Simulation summary

According to HSE06, a missing In atom adjacent to a Si dopant on a Ga site in InGaZnO4 (space group P2/m, monoclinic) (Ga and Zn ordered in rows, charge -1, spin 1/2, on the In site with 6 O at a mean 2.19 Å, about C1 symmetry, nucleus: In with 6 O at 2.09 to 2.26 Å, 2.24 Å from the atom with the most spin) (remark: the isotropic part lacks core polarization) has a ¹¹⁵In HFC tensor principal value closest to zero of -72.3 MHz, a principal ¹¹⁵In hyperfine coupling constant of intermediate magnitude of -73.2 MHz and a principal ¹¹⁵In hyperfine coupling constant of largest magnitude of -79.5 MHz.
At the HSE06 level, N on O's site next to interstitial H in bixbyite In2O3 (space group Ia-3) (charge +1, spin 1/2, about C1 symmetry, nucleus: In with 4 O at 2.07 to 2.23 Å and 1 N at 2.15 Å, 2.15 Å from the atom with the most spin) (remark: this charge is never the stable one; the isotropic part lacks core polarization) shows a ¹¹⁵In HFC tensor principal value closest to zero of -199 MHz, a principal ¹¹⁵In hyperfine coupling constant of intermediate magnitude of -201 MHz and a principal ¹¹⁵In hyperfine coupling constant of largest magnitude of -211 MHz.